We ran WC on the (010) surface of La2AgF8 (C2/m) (5.6 Å film) (remark: doubtful: it includes the strain energy of another functional's geometry) and found that its surface energy γ is 0.5 J/m^2.

We ran DFT-LDA on a Ti substitutional on Co in CoSn2 (I4/mcm) (1/8 substitution) (remark: doubtful: it includes the strain energy of another functional's geometry) and found that its substitution energy E_sub is -0.5 eV.

We ran r2SCAN meta-GGA on the AuAg5 (10-10) surface (P-62m) (film thickness 4.3 Å) and found that its mean nearest-neighbor separation is 2.806 Å, its geometric slab thickness excluding atomic radii is 2.779 Å and its shortest nearest-neighbor distance is 2.774 Å.

When the (110) surface of AgIn4 (I4/mmm) (9.3 Å film) is calculated with SCAN+rVV10 (remark: doubtful: it includes the strain energy of another functional's geometry), the surface energy γ is 0.5 J/m^2.

When a neutral vacancy on the Mo sublattice (next to 6 Se) in W2Mo2SSe7 (P3m1) (36 atoms/cell) is calculated with r2SCAN meta-GGA (remark: doubtful: the moment doesn't fit the electron count, so bands are partly filled on this k-mesh), the total spin magnetic moment of the cell is 0.747 μB and the highest spin moment of any atom is 0.119 μB.

When CrAlF6 (R-3) is calculated with r²SCAN+rVV10 (remark: doubtful: it includes the strain energy of another functional's geometry), the E_form is -3.5 eV atom⁻¹.

We ran SCAN+rVV10 on a N substitutional on Se (next to 2 Pd and 1 Sn) in PdSnSe4 (C2/m) (1/24 substitution) and found that its substitution energy E_sub is 3.1 eV.

We ran DFT (PBEsol) on Ba4GeTeIBr (P2/m) and found that its E_form is -1.5 eV atom⁻¹.

We ran r2SCAN meta-GGA on V substituting for Bi (next to 3 S) in Bi3Te2S (P-3m1) (1 in 18) (remark: doubtful: it includes the strain energy of another functional's geometry) and found that its substitution energy E_sub is -0.6 eV.

When In substituting for Mg in MgTi3C (Pm-3m) (1 in 8) is calculated with r2SCAN meta-GGA, the substitution energy E_sub is -1.5 eV.

When the neutral F interstitial in Ca2AsI (R-3m) (28-atom supercell, referenced to the pure elements) is calculated with HSE06 hybrid DFT (remark: doubtful: it includes the strain energy of another functional's geometry), the E_f is -2.6 eV.

We ran DFT-LDA on Co6NiCu3 (P3m1) (remark: doubtful: it includes the strain energy of another functional's geometry) and found that its E_form is 0.1 eV atom⁻¹.